Computed values

CdGaSbSe in R3m, #160, (11-20)-oriented surface, film 15.1 angstroms in thickness
functional: HISS+SOC
calculated E_gap: 1.62 eV

RaCd2As2 in P-3m1, #164, (11-20)-oriented surface, film 9.1 angstroms in thickness
functional: r2SCAN meta-GGA
calculated E_gap: 0.67 eV

V4GaGeC2 in P-6m2, #187
functional: HSE12
calculated E_gap: 0.00 eV

K2VBr6 in C2/m, #12, (110)-oriented surface, film 11.7 angstroms in thickness
functional: HSE06 hybrid DFT
calculated E_gap: 1.92 eV

Ti2Pt3Zn in C2/m, #12, (100)-oriented surface, film 4.1 angstroms in thickness
functional: SOGGA
calculated E_gap: 0.00 eV

BeZnSe2, film with its surfaces parallel to the (010) planes, slab thickness ca. 8 Å, Miller indices {110} referred to the underlying cubic lattice
functional: LDA+SOC
calculated E_gap: 2.46 eV

Ta2Nb2CN in P3m1, #156, (11-20)-oriented surface, film 9.3 angstroms in thickness
functional: HISS
calculated E_gap: 0.00 eV

VMnAl2, film with its surfaces parallel to the (110) planes, ≈12 Å thick, Al → In substitution at the outermost Al sites
functional: DFT (PBEsol)
remark: doubtful
calculated E_gap: 0.00 eV

Fe6SiGe2 in P-62m, #189, (10-10)-oriented surface, film 22.3 angstroms in thickness
functional: r2SCAN meta-GGA
calculated E_gap: 0.00 eV

YNiIn in P-62m
functional: optPBE-vdW
calculated E_gap: 0.00 eV

KSmF4 in Pnma
functional: HSE06 hybrid DFT
calculated E_gap: 5.55 eV

MgHfZrAg, (110) film, about 9 Å thick
functional: DFT-LDA
calculated E_gap: 0.00 eV

BaPtAl2 in Cmcm
functional: DFT (PBEsol)
calculated E_gap: 0.00 eV

BaTiV2O8 in P-3m1, #164, (10-10)-oriented surface, film 9.5 angstroms in thickness
functional: r2SCAN meta-GGA
calculated E_gap: 2.74 eV

Mg6Pd2Cu in P-3m1, #164, (11-20)-oriented surface, film 6.9 angstroms in thickness
functional: DFT (PBEsol)
calculated E_gap: 0.00 eV

PbTiO3 in C2/m
functional: SOGGA
calculated E_gap: 2.43 eV